compound	symmetry	system	method	result
TaMoCo3Cu	R3m	-	WC	net moment 0.6 μB/atom
Li2MnZrSe4	P2/m	AFM stacking of FM (010) layers	r2SCAN	largest spin moment on one atom 4.383 μB; energy relative to the ferromagnetic start -10.16 meV per Mn atom